First-principles data

compound & symmetry & system & method & remark & heat of formation [eV per atom] \\
\hline
WMoCo3Ni3 & P3m1 & 2 + 2 superlattice & MACE-MPA-0 (machine-learned potential) & - & -0.07 \\
PdPtGeSi & Pm & SL with (m, n) = (1, 1) & PET-OMAD-S (machine-learned potential) & - & -0.61 \\
Ta$_2$SnSiC$_4$ & P3m1 & SL with (m, n) = (1, 1) & SCAN & doubtful: it includes the strain energy of another functional's geometry & 0.31 \\
Sn$_4$SSe$_2$Te & Pmmm & - & MACE-MPA-0 (machine-learned potential) & - & -0.38 \\